First-principles data

1. Co4 Ga1 Mn2 Si1(10-11) (space group No. 166), top layer a half-occupied layer of Ga, then Co: r²SCAN directionally averaged tensile surface stress 1.9 N/m
2. Ca2ZnO3 (space group Cmc21), interstitial Zn: r²SCAN with HSE06 band edges (remark: further charges may be stable) (+2/+1) thermodynamic transition level above the valence band edge 2.82 eV, (+2/+1) thermodynamic transition level below the conduction band edge 1.25 eV, (+1/0) thermodynamic transition level above the valence band edge 3.09 eV, (+1/0) thermodynamic transition level below the conduction band edge 0.98 eV
3. Cu2 Ga2 S3 Te1 (space group No. 5), Te-site vacancy: r²SCAN with HSE06 band edges (remark: further charges may be stable) PL band width W(300 K) for hole capture by the -1 state 0.30 eV
4. Ge3 Mg2 O8 (space group No. 12), Al-for-Ge substitution, 2a (0, 0, 0): r²SCAN with HSE06 band edges (remark: further charges may be stable) zero-phonon line for electron capture in charge state 0 3.78 eV, relaxation energy for electron capture in charge state 0 1.49 eV, ⟨ħω⟩ (e⁻ capture, initial q = 0) 66 meV, lower bound on the Huang–Rhys factor S for electron capture in charge state 0 22.5, classical energy barrier to non-radiative electron capture by the defect in charge state 0 0.88 eV, peak emission energy E_em for electron capture at charge 0 (if radiative) 2.29 eV
5. tetragonal rutile SnO2, Ga-for-Sn substitution neighboring a Ga-for-Sn substitution: HSE binding energy (E_F at midgap, > 0 is attractive) -0.36 eV, binding energy (E_F at the CBM, > 0 is attractive) -0.38 eV, binding energy (neutral pair from neutral constituents, > 0 is attractive) 0.34 eV
6. Sm(NH2SO3)3·2H2O(01-1) (space group No. 2), top layer O (out of HO), then H, H (out of HO) and O: r²SCAN+rVV10 (remark: 4f levels left out) offset of occupied surface levels above the VB edge 0.45 eV, directionally averaged tensile surface stress 0.2 N/m
7. y-Y2Si2O7, H in an interstitial position: DD-RSH-CAM (+1/-1) thermodynamic transition level above the valence band edge 5.75 eV, (+1/-1) thermodynamic transition level below the conduction band edge 3.31 eV
8. wurtzite-stannite Cu2MgSiSe4, Cr-for-Mg substitution: HSE (0/-1) thermodynamic transition level above the valence band edge 1.34 eV, (0/-1) thermodynamic transition level below the conduction band edge 0.84 eV
9. Ba2 Cu5 S6 Y1(100) (space group No. 12), top layer Ba, then S, from the bulk band edges: HSE electron affinity 1.21 eV
10. sinoite (Si2N2O), Al-for-Si substitution neighboring an Al-for-Si substitution: HSE (+1/0) thermodynamic transition level above the valence band edge 0.01 eV, (+1/0) thermodynamic transition level below the conduction band edge 6.59 eV, (0/-1) thermodynamic transition level above the valence band edge 0.73 eV, (0/-1) thermodynamic transition level below the conduction band edge 5.88 eV, (-1/-2) thermodynamic transition level above the valence band edge 2.02 eV, (-1/-2) thermodynamic transition level below the conduction band edge 4.59 eV
11. S8 V7(-221) (space group No. 2), top layer S8 V7, then S8 V7: r²SCAN surface energy γ̄ (mean of top and bottom surfaces) 1.28 J m⁻², average isotropic surface stress (positive = tensile) 0.0 N/m
12. Al1 As4 In3 (space group No. 215), Si-for-Al substitution: HSE (remark: further charges may be stable) (+1/0) thermodynamic transition level above the valence band edge 1.03 eV, (+1/0) thermodynamic transition level below the conduction band edge 0.00 eV
13. Ga4 Mg1 Mn1 Se8(100) (space group No. 81), top layer Se, then a half-occupied layer of Se and MgGa2, from the bulk band edges: HSE electron affinity 4.28 eV
14. Ge8Se7S (space group P-1), S on Ge's site, site 2i at 0.35 0.46 0.12, in the growth that favours it most: r²SCAN+rVV10 with HSE06 band edges (remark: further charges may be stable) formation energy at the VBM for charge state +2 2.42 eV, formation energy at the VBM for charge state +1 2.23 eV, formation energy at the VBM for charge state 0 2.09 eV, formation energy at the VBM for charge state -2 3.42 eV
15. B1 CdO, H in an interstitial position: HSE (+1/0) thermodynamic transition level above the valence band edge 0.90 eV, (+1/0) thermodynamic transition level below the conduction band edge 0.00 eV
16. Cu2 O1 (space group No. 224), Mg-for-Cu substitution neighboring a Mg-for-Cu substitution: HSE (remark: the host may rearrange around Mg_Cu–Mg_Cu(0)) binding energy (E_F at midgap, > 0 is attractive) 0.76 eV, binding energy (neutral pair from neutral constituents, > 0 is attractive) 1.86 eV